cubic PbTiO3 (started as Pmmm) was studied in DFT (r2SCAN) (remark: doubtful: it includes the strain energy of another functional's geometry), where its relative energy E_rel (reference: P4mm structure) equals 26.75 meV atom⁻¹.
Within PBEsol+U, rhombohedral BaTiO3 (space group R3m) is found to have a relative energy E_rel (reference: P4mm structure) of -0.15 meV atom⁻¹.
cubic SrTiO3 (started as Pm-3m) was studied in rigid-ion Morse (force field), where its relative energy E_rel (reference: P4mm structure) equals 0.00 meV atom⁻¹.
PbZrO3 (space group I4/m) was studied in DFT (LDA) (remark: doubtful: it includes the strain energy of another functional's geometry), where its relative energy E_rel (reference: P4mm structure) equals 66.49 meV atom⁻¹.